BeHg6Se5Te2 in R3m | PBEsol | volume per atom 29 Å³/atom